{"compound": "Sc₂GaN₃", "space_group": "P3̄m1, no. 164", "method": "vdW-DF-C09", "lowest ω_opt(Γ) (< 0 if imaginary) [cm-1]": 126.9}
{"compound": "ScCrC₂", "space_group": "P6₃/mmc, no. 194", "method": "MS2", "remark": "doubtful: it includes the strain energy of another functional's geometry", "enthalpy of formation [eV atom⁻¹]": -0.29}